Simulation summary

compound	symmetry	case	theory	remark	result
amorphous Ga-Zn oxide (Ga:Zn = 2:1)	-	Ga atom (bonded to 4 O; 3.24 Å from the defect) at an O vacancy with one H 2.2 Å away (charge -1; as H on metal; the missing O was bonded to 2 Ga and 1 Zn; the metals nearest to the vacant site are Ga at 1.2 Å, Zn at 1.9 Å, Ga at 2.4 Å, Ga at 2.7 Å and Zn at 3.1 Å)	LAK on r2SCAN geometries	such values missed their lab check; a learned potential made the glass; metals trap two of the electrons; the sign means little, as η is near 1	⁷¹Ga quadrupole coupling constant (C_Q) -13.9 MHz
deposition of solid Ni from gaseous Ni(CH2CHCH2)2 and O3 by Ni(CH2CHCH2)2 + 17 O3 → Ni + 6 CO2 + 17 O2 + 5 H2O, with all other species gaseous	-	-	r2SCAN+rVV10//rev-vdW-DF2	this method missed its lab check, putting depositions too far uphill	electronic energy of reaction -67.03 eV; thermodynamic driving force as ΔG of reaction at 200 °C, each gas at 1 bar -73.46 eV; thermodynamic driving force as ΔG of reaction at 300 °C, each gas at 1 bar -74.88 eV; thermodynamic driving force as ΔG of reaction at 400 °C, each gas at 1 bar -76.26 eV
diamond-cubic Ge	Fd-3m, no. 227	B substitutional adjacent to a N substitutional (B(Ge)–N(Ge)), N↑ − N↓ equivalent to 0 μB at q = 0 and 1 μB at q = -1	DFT-HSE06	the pair isn't bound at some charges	charge-state transition level (0/-1) referenced to the VBM 0.60 eV; charge-state transition level (0/-1) under the CBM 0.20 eV
intermediate 1 in the scission of the Si-Ge bond of SiGe (cluster model SiH2(GeH3)-GeH3) by the OH⁻ anion in an aqueous medium	-	6 further explicit waters, etchant at 1 mol/L, associative path; at this point: adduct	B3LYP-D4/C-PCM	-	silicon–germanium separation along the bond to the leaving group 2.383 Å; interatomic distance between Si and O in the new bond 1.737 Å; angle between the newly formed bond and the leaving-group bond 103 degrees
cuprite Cu2O	-	Cl substituting for O adjacent to an O vacancy (Cl(O)–V(O)), minimum-energy configuration at every charge state	HSEsol	not checked against measurements	lowest of the three principal elastic dipole components, charge -1, Fermi level pinned to the VBM (positive = lattice dilation) -14.4 eV; second-largest principal value of the elastic dipole tensor P_ij at q = -1 with the Fermi level at the valence band edge (positive sign for expansion) -10.7 eV; largest elastic dipole eigenvalue at charge -1, Fermi energy at the valence-band maximum (positive if the lattice expands) -3.4 eV
interstitial O in amorphous Ga-Zn-O with an Ga/Zn atomic ratio of 1/1	-	-	DD-PBE0	a learned potential made the glass; not checked against measurements; it may sooner change its charge at most sites; a lower hop is often missed	standard deviation over sites of the lowest single-hop barrier (charge 0, the O-O bond passes to another pair of O) 0.19 eV
amorphous ternary oxide containing indium and zinc in a mole ratio of 1 to 3	-	O atom (bonded to 1 In and 3 Zn at 1.98 to 2.12 Å), pristine, quenched model 7	HSE06 on r2SCAN geometries	such values missed their lab check; a learned potential made the glass	C_Q (e²qQ/h) of ¹⁷O 2.96 MHz
ZnInGaO4	R3m	Er on In's site, ordered model, neutral, 1e20 defects/cm³	HSE06 (partly with r2SCAN force constants) + T-matrix and Boltzmann transport	the same calculation in r2SCAN missed its lab check; the real, disordered material conducts heat much less well	mean defect-induced phonon scattering rate at 2 THz 48 ns⁻¹
orthorhombic Sb2Se3	-	interstitial Cu (Cu(i))	r2SCAN+rVV10 with HSE06 band edges	a lower state may be missing; a charge may not be stable	most positive thermodynamically stable charge state 3 e
wurtzite Al0.75Sc0.25N with Zn on 4.17% of the cation sites and Si on 4.17% of the cation sites	-	stress-free, one quasi-random Al32Sc12Si2Zn2N48 cell, uniform polarization reversal through the layered hexagonal structure	r2SCAN+rVV10	-	anion switching displacement relative to the cations (mean) 1.093 Å; path-averaged Z* per anion -3.01 e
a-InGaZnO (In:Ga:Zn = 1:4:1)	-	In atom (bonded to 5 O; 3.96 Å from the defect) at an O vacancy (charge 0; the missing O was bonded to 1 In and 2 Ga; nearest metals Ga at 1.8 Å, In at 1.8 Å, Ga at 2.6 Å, Ga at 3.3 Å and Ga at 3.3 Å)	DFT-r2SCAN	such values missed their lab check, which had only other elements; a learned potential made the glass	indium-115 quadrupolar coupling C_Q -155 MHz; EFG asymmetry parameter η 0.73
monoclinic ZrO2	P21/c	F on O's site next to Nb on Zr's site, in its lowest form at each charge	DFT-r2SCAN	not checked against measurements	relaxation volume of the defect with charge +1, electron chemical potential at the VBM -2.3 Å3; relaxation volume ΔV_rel of the +1 charge state, Fermi energy at the conduction band edge -2.2 Å3